## amorphous HfO2 with 6.7 OH per nm², reaction O-H* + Mo(PhEt)2 → O-Mo(PhEt)(PhEt·H)* (Mo(PhEt)2 = bis(ethylbenzene)molybdenum), 1.19 nm² cell
ωB97M-V//r²SCAN+rVV10 results
remark: not checked against measurements; one patch of a glass that a learned potential made
reaction energy (from the separated reactants to the adsorbed products): -1.01 eV

## pristine Mo(110), reaction C11H19O2* + H2 → Hthd + H* at a full inhibitor layer of 2,2,6,6-tetramethyl-3,5-heptanedione (enol) (bound by Hthd → C11H19O2* + ½ H2; 1.3 per nm²), 1.54 nm² cell
rev-vdW-DF2//r²SCAN+rVV10 results
remark: r2SCAN+rVV10 missed its lab check on layers' densities and losses
reaction energy (from the separated reactants to the adsorbed products): 0.22 eV
reaction energy (from the separated reactants to the separated products): 2.72 eV
desorption energy of the gaseous product: 2.50 eV

## clean (100)-oriented TiN surface, reaction Ru(tmm)(CO)3 → Ru(tmm)(CO)2* + CO* (Ru(tmm)(CO)3 = tricarbonyl(trimethylenemethane)ruthenium) at a full inhibitor layer of diethyl sulfide (bound by Et2S → C2H5S* + C2H5*; 2.2 per nm²), less one molecule per cell,, 1.78 nm² cell
optB88-vdW//r²SCAN+rVV10 results
remark: not checked against measurements
reaction energy (from the separated reactants to the adsorbed products): -0.92 eV

## amorphous SiO2 with 4.1 OH per nm², reaction O-[C3H9Si]* + Ni(dmap)2 → O-Ni(dmap)* + [C3H9Si]dmap (Ni(dmap)2 = bis(1-dimethylamino-2-propoxo)nickel) at a full inhibitor layer of (dimethylamino)trimethylsilane (bound by SiMe3(NMe2) + H* → SiC3H9* + C2H7N; 2.8 per nm²), 1.45 nm² cell
r²SCAN+rVV10 results
remark: not checked against measurements; one patch of a glass that a learned potential made; the slab has a lower form
reaction energy (from the separated reactants to the adsorbed products): 1.36 eV
reaction energy (from the separated reactants to the separated products): 0.69 eV

## 2×1-reconstructed Si(100) with both atoms of each dimer terminated by one H apiece, reaction Si-H* + MoO2(acac)2 → Si-MoO2(acac)* + Hacac (MoO2(acac)2 = bis(acetylacetonato)dioxomolybdenum), 2.36 nm² cell
HSE06-D3(BJ)//r²SCAN+rVV10 results
remark: not checked against measurements
reaction energy (from the separated reactants to the adsorbed products): 0.02 eV
reaction energy (from the separated reactants to the separated products): 0.60 eV
desorption energy of the gaseous product: 0.57 eV

## a-MoO3 with 4.1 OH/nm² (Mo native oxide model), reaction [C5H4N]H* + HfCl4 → [C5H4N]HfCl3* + HCl at a full inhibitor layer of pyridine (bound by pyridine → C5H4N* + H*; 2.0 per nm²), less one molecule per cell,, 1.46 nm² cell
rev-vdW-DF2//r²SCAN+rVV10 results
remark: not checked against measurements; a structure isn't fully relaxed; its electronic state is in doubt; one patch of a glass that a learned potential made
reaction energy (from the separated reactants to the separated products): 0.58 eV

## pristine cubic TaN(100), distorted, reaction Ru(acac)3 → C15H20O6Ru* + H* (by C-H scission, on the surface's metal atoms; Ru(acac)3 = tris(acetylacetonato)ruthenium), 1.54 nm² cell
rev-vdW-DF2//r²SCAN+rVV10 results
remark: not checked against measurements; a structure isn't fully relaxed; its electronic state is in doubt; the ideal slab's distortion is peculiar to this cell
reaction energy (from the separated reactants to the adsorbed products): -5.59 eV

## pristine Ru(0001), reaction C4H11O3Si* + H2O → Si(nBu)(OH)3 + OH* at a full inhibitor layer of butyltrihydroxysilane (bound by Si(nBu)(OH)3 → SiC4H11O3* + ½ H2; 5.1 per nm²), 1.57 nm² cell
rev-vdW-DF2//r²SCAN+rVV10 results
remark: r2SCAN+rVV10 missed its lab check on layers' densities and losses
reaction energy (from the separated reactants to the separated products): 0.92 eV

## pristine W(110), reaction C2H5S* → C2H5* + S* at a full inhibitor layer of diethyl disulfide (bound by Et2S2 → 2 C2H5S*; 2.7 per nm²), 1.48 nm² cell
RPBE//r²SCAN+rVV10 results
remark: r2SCAN+rVV10 missed its lab check on layers' densities and losses; the products may lie far above their lowest places
reaction energy (to the adsorbed products): -0.50 eV

## disordered RuO2 layer on Ru(0001), with 3.8 OH per nm² (a model of ruthenium's native oxide), reaction MoCl5 → MoCl4* + Cl* at a full inhibitor layer of butanethiol (bound by BuSH + OH* → C4H9S* + H2O; 3.8 per nm²), less one molecule per cell,, 1.57 nm² cell
r²SCAN+rVV10 results
remark: not checked against measurements; its electronic state is in doubt; one patch of a glass that a learned potential made; the reference layer relaxed to a lower form
reaction energy (from the separated reactants to the adsorbed products): -1.44 eV

## wurtzite CoO(0001) with 5.7 bridging OH per nm² (a model of native cobalt oxide), reaction C3H9Si* + H2O → C3H10OSi + H* at a full inhibitor layer of (dimethylamino)trimethylsilane (bound by SiMe3(NMe2) + H* → SiC3H9* + C2H7N; 2.8 per nm²), 1.40 nm² cell
r²SCAN+rVV10 results
remark: this method missed its lab check on layers' densities and losses
reaction energy (from the separated reactants to the adsorbed products): -0.07 eV
reaction energy (from the separated reactants to the separated products): 0.70 eV
desorption energy of the gaseous product: 0.77 eV

## pristine Cu(111), reaction HfCl4 → HfCl3* + Cl* at a full inhibitor layer of CF3C2H4SH (bound by CF3C2H4SH → C3H4SF3* + ½ H2; 6.1 per nm²), less one molecule per cell,, 1.48 nm² cell
r²SCAN+rVV10 results
remark: not checked against measurements; the inhibitors move aside, over an unknown barrier; the reference layer relaxed to a lower form
reaction energy (from the separated reactants to the adsorbed products): 0.88 eV

## bare Co(0001), reaction Ru(EtCp)2 → C14H17Ru* + H* (by C-H scission; Ru(EtCp)2 = bis(ethylcyclopentadienyl)ruthenium) at a full inhibitor layer of trimethoxy(propyl)silane (bound by Si(nPr)(OMe)3 → SiC6H15O3* + ½ H2; 1.4 per nm²), less one molecule per cell,, 1.47 nm² cell
rev-vdW-DF2//r²SCAN+rVV10 results
remark: not checked against measurements
reaction energy (from the separated reactants to the adsorbed products): -0.86 eV

## bare W-terminated (0001) WC, reaction HfCp(NMe2)3 → Hf(NMe2)3* + C5H5* (HfCp(NMe2)3 = (cyclopentadienyl)tris(dimethylamido)hafnium), 0.88 nm² cell
RPBE//r²SCAN+rVV10 results
remark: not checked against measurements
reaction energy (from the separated reactants to the adsorbed products, with the surface annealed): 0.89 eV

## a-Al2O3, 7.2 OH·nm⁻², with O-Ru(C5H5)* from ruthenocene (O-H* + RuCp2 → O-Ru(C5H5)* + CpH), reaction Ru(C5H5)* + H2 → RuH* + CpH, 1.11 nm² cell
HSE06-D3(BJ)//r²SCAN+rVV10 results
remark: not checked against measurements; its electronic state is in doubt; one patch of a glass that a learned potential made; the slab has a lower form
reaction energy (from the separated reactants to the separated products): 3.59 eV
desorption energy of the gaseous product: 3.31 eV

## β-Si3N4(0001) slab with surface densities of 6.0 nm⁻² for Cl and 6.0 nm⁻² for NH, reaction Ru(tmm)(CO)3 → Ru(tmm)(CO)2* + CO (Ru(tmm)(CO)3 = tricarbonyl(trimethylenemethane)ruthenium), 1.50 nm² cell
HSE06-D3(BJ)//r²SCAN+rVV10 results
remark: not checked against measurements
reaction energy (from the separated reactants to the adsorbed products): 1.10 eV
reaction energy (from the separated reactants to the separated products): 1.20 eV
desorption energy of the gaseous product: 0.10 eV

## 4H-SiC(0001), with one H on each top Si atom, reaction Si-H* + Hf(MeCp)2Me(OMe) → Si-Me* + HfH(MeCp)2(OMe) (Hf(MeCp)2Me(OMe) = methoxo(methyl)bis(methylcyclopentadienyl)hafnium), 0.98 nm² cell
r²SCAN+rVV10 results
remark: not checked against measurements; on the hexagonally stacked one of this polytype's two terraces
reaction energy (from the separated reactants to the adsorbed products): -0.96 eV
reaction energy (from the separated reactants to the separated products): -0.28 eV
desorption energy of the gaseous product: 0.69 eV

## pristine Pt(111), reaction [C4H9O3P]H* + MoCl5 → [C4H9O3P]MoCl4* + HCl at a full inhibitor layer of butylphosphonic acid (bound by BuPO3H2 → PC4H10O3* + ½ H2; 4.8 per nm²), 1.67 nm² cell
rev-vdW-DF2//r²SCAN+rVV10 results
remark: not checked against measurements; a chelated product may be lower
reaction energy (from the separated reactants to the separated products): 0.64 eV